First-principles data

Crystal & Symmetry & Case & Method & Remark & Formation energy [eV] \\
\hline
Sc2InGaO6 & P-3m1 & neutral O vacancy (next to 3 Ga and 1 Sc), 30-atom cell, chemical potentials of the pure elements & SevenNet-l3i5 (machine-learned potential) & - & 3.4 \\
TlGeI3 & Cmcm & neutral Ge vacancy, 30-atom cell, chemical potentials of the pure elements & DFT (r2SCAN) & doubtful & 1.0 \\
Sc8InGaAl2N12 & P-1 & neutral Sc vacancy (site 1 of 4), 24-atom cell, chemical potentials of the pure elements & r²SCAN+D3(BJ) & doubtful: it includes the strain energy of another functional's geometry & 10.0 \\
rutile ruthenia & - & neutral interstitial C, supercell of 24 atoms, under ruthenium-rich conditions & MACE-MPA-0 (machine-learned potential) & - & 2.5 \\
ScPb2NbO6 & Amm2 & neutral Nb interstitial, 30-atom cell, chemical potentials of the pure elements & DFT (LDA) & - & 3.0 \\
cubic strontium titanium trioxide & - & neutral O vacancy, 40-atom cell, chemical potentials of the pure elements & SevenNet-0 (machine-learned potential) & - & 4.9 \\
Sc3InAl2N6 & P4mm & neutral Al antisite on the In site, 48-atom cell, chemical potentials of the pure elements & PET-OMat-S (machine-learned potential) & - & -3.1 \\
TiNbCo4 & F-43m & neutral Ti antisite on the Nb site, 24-atom cell, chemical potentials of the pure elements & PET-OMat-S (machine-learned potential) & - & -0.4 \\
L12 PtCu3 & - & neutral Pt vacancy, supercell of 32 atoms, under copper-rich conditions & PET-OMat-S (machine-learned potential) & - & 1.3 \\
Na4Mg4Sb3P & Cm & neutral Na vacancy (site 4 of 4), 48-atom cell, from the pure elements & r²SCAN+D4 & doubtful: it includes the strain energy of another functional's geometry & 1.9 \\
ordered Ge0.5Si0.5O2 & P21 & neutral O vacancy (site 2 of 4), 24-atom cell, chemical potentials of the pure elements & SevenNet-0 (machine-learned potential) & - & 3.4 \\
MgCdGa4O8 & F-43m & neutral O vacancy (next to 3 Ga and 1 Mg), 28-atom cell, chemical potentials of the pure elements & DFT (PBEsol) & - & 5.5 \\
LiLa4AuO8 & Cmmm & neutral Au antisite on the La site (site 2 of 2), 28-atom cell, chemical potentials of the pure elements & PBE+D3 & doubtful: it includes the strain energy of another functional's geometry & 9.2 \\
Ba2OTe & C2/m & neutral O vacancy, under +0.75% of biaxial strain in the (11-20) plane (on the ordered crystal's own axes), 36-atom cell, from the pure elements & MACE-MPA-0 (machine-learned potential) & - & 4.7 \\
Ba2ZrSnO6 & P4/mmm & neutral Zr vacancy, 40-atom cell, chemical potentials of the pure elements & DFT (PBE) & - & 15.7 \\
ordered Sc0.5In0.5N & P4/mmm & neutral In antisite on the Sc site, 32-atom cell, chemical potentials of the pure elements & DFT (PBEsol) & - & 4.2 \\
scandium(III) nitride & Fm-3m & neutral N vacancy, supercell of 32 atoms, under nitrogen-rich conditions & DFT (LDA) & - & 4.0 \\
AlCu & P4/mmm & neutral interstitial H, supercell of 32 atoms, under aluminum-rich conditions & PBE+D3 & doubtful: it includes the strain energy of another functional's geometry & 1.0 \\
Heusler NbRu2Al & - & neutral Nb vacancy, 32-atom cell, chemical potentials of the pure elements & DFT (r2SCAN) & - & 5.1 \\
Sr2Zr7O16 & R-3 & neutral interstitial H, 25-atom cell, chemical potentials of the pure elements & DFT (PBEsol) & - & 1.6 \\
Ti4InAlC2 & P-6m2 & neutral In vacancy, 32-atom cell, chemical potentials of the pure elements & PBE+rVV10L & doubtful: it includes the strain energy of another functional's geometry & 2.2 \\
β-trilithium vanadate & - & neutral Li antisite on the vanadium site, 32-atom cell, chemical potentials of the pure elements & revTPSS & doubtful: it includes the strain energy of another functional's geometry & 9.6 \\
diindium trioxide & Pbca & neutral O interstitial, supercell of 40 atoms, under oxygen-rich conditions & DFT (LDA) & doubtful: it includes the strain energy of another functional's geometry & 1.3 \\
Pd & Fm-3m & neutral O interstitial, 27-atom cell, from the pure elements & DFT (PBE) & doubtful & 1.2 \\